orthorhombic Nb1 Pd2 (No. 71) (uniaxial [100] strain of +1%) was studied in DFT (PBEsol), where its density of states within about 0.2 eV of the Fermi level equals 0.619 states/eV per atom, its mean Fermi velocity equals 5.372 10⁵ m/s, its energy relative to the unstrained cell equals 0.962 meV/atom and its uniaxial stress, positive in tension equals 1.785 GPa.
trigonal Ba1 I1 O6 Rh1 (No. 149) (pressure: 10 GPa) was studied in DFT (PBEsol) (remark: doubtful: two programs disagree under PBEsol), where its hole mass (harmonic mean over directions) equals 2.243 m_e.